[optB88-vdW//rev-vdW-DF2] the reaction SiF2(CH3)2* → SiF2CH3* + CH3* on Ru(0001) (remark: the same calculation in rev-vdW-DF2 missed its lab check): energy barrier for the surface reaction from the adsorbed initial state = 0.97 eV, E_TS − E(gas-phase reactant) = 0.47 eV
[r²SCAN+rVV10] single In adatom on a free-standing pristine 1H-MoSe2 monolayer, TS for passing through the sheet: distance of the atom from the monolayer mid-plane = 1.15 angstrom, Bader charge of In = 0.81 e, Hirshfeld spin population of In, N↑ − N↓ = 0.06 μB, net spin moment = 1 μB, nearest-neighbor In–Se distance = 2.39 angstrom, nearest-neighbor In–Mo distance = 2.62 angstrom
[r²SCAN-D4//PBE0-D3(BJ)] gas-phase reaction MoHCp(CO)3 → MoCp(CO)3 + H (remark: not checked against measurements): reaction enthalpy at 298 K = 275.7 kJ/mol
[LAK on r²SCAN geometries] amorphous In-Ga-O with In:Ga = 1:5, H atom (neighbours Ga at 2.06 Å (which has 4 O); nearest O at 2.21 and 2.46 Å; H at 2.20 Å) with the most spin in its sphere at an O vacancy holding two H (charge +1; as two H on metals; the missing O was bonded to 1 In and 3 Ga; nearest metals Ga at 2.1 Å, Ga at 2.3 Å, In at 2.3 Å, Ga at 2.9 Å and In at 3.6 Å) (remark: a learned potential made the glass; the structure isn't a minimum in HSE06; this form is never the stable one in HSE06): integrated s spin density within the atom's PAW sphere = 0.315 electrons
[LAK on r²SCAN geometries] a-InGaZnO4 (low density, 5.53 g/cc), O atom (bonded to 1 In, 2 Ga and 1 Zn; 3.14 Å from the defect) at interstitial H (charge -1; as H on metal; nearest metals Zn at 1.7 Å, Ga at 1.8 Å, Zn at 2.2 Å, Ga at 2.9 Å and Ga at 3.1 Å) (remark: such values missed their lab check; a learned potential made the glass; usually not the lowest form at this charge): ¹⁷O quadrupolar coupling constant C_Q = 2.69 MHz
[CCSD(T) with measured sublimation enthalpies and rev-vdW-DF2's formation energy of the solid] overall reaction NbBr5(g) + (13/4) SiH3N(CH3)2(g) = NbSi2(s) + (5/4) SiBr4(g) + (13/4) CH3NCH2(g) + (13/2) H2(g): 298 K reaction enthalpy = 1.23 eV
[ωB97X-D3(BJ)] transition structure for formation of Al(C2H5)2Cl and SiH2ClCH2CH3 via gas-phase ligand exchange of Al(C2H5)3 with SiH2Cl2, on the singlet potential energy surface: abs(ν_imag) = 120 cm-1, d(Al–Si) of the additional bond between the reactants = 2.77 angstrom, MBO of the extra Al–Si bond between the two reactants = 0.15, q_Hirshfeld (first reactant fragment) = 0.10 e
[transition-state theory on optB88-vdW//r²SCAN+rVV10] Cu2O(100) with 5.6 bridging OH/nm² (model of native copper oxide), tricarbonyl(trimethylenemethane)ruthenium adsorbed on a full inhibitor layer of 3-hexyne (bound by hexyne + H* → C6H11*; 2.8 per nm²), 1.43 nm² supercell (remark: not checked against measurements; with estimated vibrations): log10[k_des,mol (s⁻¹)] at 150 °C = 11.0, log10[k_des,mol (s⁻¹)] at 250 °C = 12.3, log10[k_des,mol (s⁻¹)] at 350 °C = 13.1